Calculated properties

hydroxylated hexagonal La2O3(0001), with 10.0 OH per nm², tetrakis(dimethylamido)hafnium adsorbed, 1.20 nm² cell by transition-state theory on rev-vdW-DF2//r2SCAN+rVV10 (remark: not checked against measurements; includes a rearrangement of the surface; the slab has a lower form; the surface has many forms, and lower ones may exist) => activation energy of non-dissociative desorption at 250 °C (Arrhenius) 1.35 eV, log10 of the rate coefficient for molecular desorption in s⁻¹ at 150 °C 8.7, log10 of the rate coefficient for molecular desorption in s⁻¹ at 250 °C 11.8
bare Cu(111) surface, hydridodimethylaluminium adsorbed on a full inhibitor layer of aniline (bound by aniline → C6H6N* + ½ H2; 5.4 per nm²), less one molecule per cell,, A = 1.48 nm² per cell by transition-state theory on optB88-vdW//r2SCAN+rVV10 (remark: not checked against measurements; with estimated vibrations) => activation energy of non-dissociative desorption at 250 °C (Arrhenius) 0.59 eV, log10 of the rate coefficient for molecular desorption in s⁻¹ at 150 °C 9.2, log10 of the rate coefficient for molecular desorption in s⁻¹ at 250 °C 10.6, log10 of the rate coefficient for molecular desorption in s⁻¹ at 350 °C 11.5
bare W(110) surface, MoF6 adsorbed on a full inhibitor layer of aniline (bound by aniline → C6H6N* + ½ H2; 2.7 per nm²), A = 1.48 nm² per cell by transition-state theory on r2SCAN+rVV10 (remark: not checked against measurements; with estimated vibrations) => activation energy of non-dissociative desorption at 400 °C (Arrhenius) 2.43 eV, log10 of the pre-exponential factor for molecular desorption in s⁻¹ at 400 °C 16.6, log10 of the rate coefficient for molecular desorption in s⁻¹ at 250 °C -6.8, log10 of the rate coefficient for molecular desorption in s⁻¹ at 400 °C -1.6, log10 of the rate coefficient for molecular desorption in s⁻¹ at 550 °C 1.7
HfO2 (amorphous, 6.7 surface F per nm²), MoO2Cl2 adsorbed on a full inhibitor layer of butanethiol (bound by BuSH + F* → C4H9S* + HF; 4.2 per nm²), less one molecule per cell,, A = 1.19 nm² per cell by transition-state theory on rev-vdW-DF2//r2SCAN+rVV10 (remark: not checked against measurements; one patch of a glass that a learned potential made; the slab has a lower form; with estimated vibrations) => activation energy of non-dissociative desorption at 400 °C (Arrhenius) 0.73 eV, log10 of the rate coefficient for molecular desorption in s⁻¹ at 250 °C 10.9, log10 of the rate coefficient for molecular desorption in s⁻¹ at 400 °C 12.5
bare amorphous Al2O3, tricarbonyl(trimethylenemethane)ruthenium adsorbed on a full inhibitor layer of aniline (bound by aniline → C6H6N* + H*; 2.7 per nm²), less one molecule per cell,, 1.11 nm² cell by transition-state theory on r2SCAN+rVV10 (remark: not checked against measurements; one patch of a glass that a learned potential made; with estimated vibrations) => activation energy of non-dissociative desorption at 250 °C (Arrhenius) 0.87 eV, log10 of the pre-exponential factor for molecular desorption in s⁻¹ at 250 °C 17.6, log10 of the rate coefficient for molecular desorption in s⁻¹ at 150 °C 7.2, log10 of the rate coefficient for molecular desorption in s⁻¹ at 250 °C 9.2, log10 of the rate coefficient for molecular desorption in s⁻¹ at 350 °C 10.5
H/Ru(0001) (θ = 1 ML, fcc hollows), tetrakis(ethylmethylamido)hafnium adsorbed, A = 1.01 nm² per cell by transition-state theory on rev-vdW-DF2//r2SCAN+rVV10 (remark: not checked against measurements; another reaction may be faster; crowded by its periodic images) => activation energy of non-dissociative desorption at 250 °C (Arrhenius) 0.98 eV, log10 of the rate coefficient for molecular desorption in s⁻¹ at 150 °C 7.7, log10 of the rate coefficient for molecular desorption in s⁻¹ at 250 °C 9.9, log10 of the rate coefficient for molecular desorption in s⁻¹ at 350 °C 11.4, log10 of the rate coefficient for molecular desorption in s⁻¹ at 450 °C 12.5
bare Mo(110), bis(acetylacetonato)dicarbonylruthenium adsorbed, 1.54 nm² cell by transition-state theory on r2SCAN+rVV10 (remark: the adsorbed molecule has a nearly broken bond) => activation energy of non-dissociative desorption at 250 °C (Arrhenius) 5.69 eV, log10 of the pre-exponential factor for molecular desorption in s⁻¹ at 250 °C 21.5, log10 of the rate coefficient for molecular desorption in s⁻¹ at 150 °C -46.3, log10 of the rate coefficient for molecular desorption in s⁻¹ at 250 °C -33.3, log10 of the rate coefficient for molecular desorption in s⁻¹ at 350 °C -24.5, log10 of the rate coefficient for molecular desorption in s⁻¹ at 450 °C -18.2
amorphous SiO2 with 4.1 OH per 100 Å² of surface, H2O adsorbed on a full inhibitor layer of octylphosphonic acid (bound by OctPO3H2 + OH* → PC8H18O3* + H2O; 4.1 per nm²), A = 1.45 nm² per cell by transition-state theory on HSE06-D3(BJ)//r2SCAN+rVV10 (remark: r2SCAN+rVV10 missed its lab check on layers' densities and losses; one patch of a glass that a learned potential made; the reference surface relaxed to a lower form; the slab has a lower form) => activation energy of non-dissociative desorption at 250 °C (Arrhenius) 0.76 eV, log10 of the rate coefficient for molecular desorption in s⁻¹ at 150 °C 8.5, log10 of the rate coefficient for molecular desorption in s⁻¹ at 250 °C 10.2, log10 of the rate coefficient for molecular desorption in s⁻¹ at 350 °C 11.4, log10 of the rate coefficient for molecular desorption in s⁻¹ at 450 °C 12.2